DFT results

| formula | space group | case | experiment | functional | remark | result |
|---|---|---|---|---|---|---|
| Hf3N5Zr2 | Immm | -1.5% [010] uniaxial strain | - | rev-vdW-DF2 | - | calculated band gap Eg 0.00 eV |
| AlBN2 | P-4m2 | -3.6% biaxial strain in the (001) plane | - | DFT (PBEsol) | without LO-TO splitting | highest optical phonon frequency at Γ 990 1/cm |
| BiILuNa | P4/mmm | - | - | DFT (PBE) | - | density 7.054 g cm⁻³; ⟨dNN⟩ 3.111 Å; cell length a 4.399 Å; c 6.493 Å; average Lu-site bond length (6 nearest neighbors) 3.156 Å |
| InN4Sc3 | R-3m | - | - | DFT-LDA | - | electron band mass 0.41 m_0 |
| B2CoFe | Pmn2_1 | - | - | DFT-LDA | - | mean density of states in a window of roughly ±0.2 eV centred on EF 0.655 states/eV per atom; spin polarization P close to the Fermi level -67.51 %; largest single-site spin moment (m_max) 1.044 Bohr magnetons |
| FeNi | R-3m | - | Fe0.5Ni0.5 (alloy, Fm-3m): ordered moment = 2.54 μB (single crystal, for Fe, 300 K, disordered, neutron scattering) | SCAN | - | mean density of states in a window of roughly ±0.2 eV centred on EF 0.812 states/eV per atom; mean carrier speed at the Fermi energy 3.959 10⁵ m/s; spin polarization P close to the Fermi level -67.73 %; largest single-site spin moment (m_max) 2.796 Bohr magnetons |
| AlGaInN3 | P3m1 | - | - | PET-OMAD-S+D3(BJ) (machine-learned potential) | - | lowest q = 0 optical phonon frequency ν_opt (minus sign if imaginary) 55.35 1/cm |
| Cd3Pb2S4Se | Imm2 | (001) biaxial strain, ε = +0.75% | - | PET-MAD-S 1.6+D3(BJ) (machine-learned potential) | - | energy difference ΔE with respect to the unstrained lattice 0.275 meV/atom; direction-averaged in-plane stress σip (positive for tension) 0.197 GPa |
| GaAlAsP | Pmm2 | at 4.5 GPa | - | DFT (PBEsol) | - | εs 11.9 |
| MoS4W | - | 2D sheet, +1.5% in-plane biaxial strain | - | Stillinger-Weber (force field) | - | lowest q = 0 optical phonon frequency ν_opt (minus sign if imaginary) 140.2 1/cm |
| Ti2AlN | P63/mmc | -3% biaxial strain in the (0001) plane, other dimensions held | unstrained Ti2AlN (MAX phase, P63/mmc): band gap = 0 eV (a metal, no gap) | DFT (PBEsol) | - | calculated band gap Eg 0.00 eV |
| C2Nb3W | Cm | +1% [001] uniaxial strain | - | PET-OMat-S (machine-learned potential) | - | energy difference ΔE with respect to the unstrained lattice 1.277 meV/atom; uniaxial stress σ (positive in tension) 3.011 GPa |